| Formula | Space group | Case | Theory | Result | expt. |
|---|---|---|---|---|---|
| CaHfN2 | No. 166 | - | Slack's formula on r2SCAN's elastic constants | Slack-model lattice thermal conductivity κ_L at 300 K 83.6 W/m-K | - |
| B-Ta2O5 | C2/c | no spin | r²SCAN | ρ_calc 8.75 g cm⁻³; cohesion energy 7.39 eV/atom | Ta2O5 (L (β), orthorhombic, P21212): density = 8.31 g/cm³ (11-fold superstructure cell, X-ray density); Ta2O5 (phase not stated): cohesive energy = 7.16 eV per atom (atomization enthalpy at 298 K, from measured heats, thermochemical cycle) |